the reaction CHCCHCHCHCCH* + O* → CHCCHCHCHCC* + OH* on Rh(100) | optB88-vdW//rev-vdW-DF2 (remark: not checked against measurements) | reaction energy at infinite separation of the adsorbed species 0.24 eV
hydroxylated α-Al2O3(0001), with 15.3 bridging OH per nm², reaction O-Ta(NtBu)(NEt2)2* + H2O → O-Ta(NtBu)(NEt2)(OH)* + HNEt2 (co-reactant's ligand exchange; following O-H* + Ta(NtBu)(NEt2)3 → O-Ta(NtBu)(NEt2)2* + HNEt2; the grafted Ta is bonded to one O and two OH of the surface), 1.37 nm² cell | HSE06-D3(BJ)//r²SCAN+rVV10 (remark: not checked against measurements) | final-state energy with the by-product desorbed, referenced to the isolated reactants -0.32 eV | reaction energy at the best site found, after byproduct desorption and relative to the separated reactants -0.81 eV | energy of reaction with all products still adsorbed, relative to the isolated reactants -0.02 eV